[r2SCAN+U] tetragonal Rb₂MgV₂O₇ (P4̄2₁m): formation energy = -2.55 eV per atom
[DFT-r2SCAN] tetragonal IrBe₄Cd₃Sn₈P₁₆ (I4̄): density = 4.71 g/cm³, energy above competing phases = 114 meV/atom, cohesive energy = 3.49 eV/atom
[r2SCAN+rVV10] spinel CdIn2O4 (Fd-3m): bulk modulus = 152 GPa
[r2SCANh] Zn16Se15Br (Cm): theoretical band gap = 0.00 eV
[r2SCAN+D4] monoclinic GeSi₂As₃ (0 2 1) surface (Cm) (remark: may be polar): surface energy = 0.68 J/m²
[DFT-r2SCAN] tetragonal ScZr₃Sb₂ (1 1 2) surface (P4mm): surface energy = 1.40 J/m²
[DFT-r2SCAN] LuAP perovskite, neutral Lu vacancy (VLu), Lu-rich: formation energy = 13.85 eV
[DFT-HSE06] Ag24CuP23S24 (Cm): theoretical band gap = 0.23 eV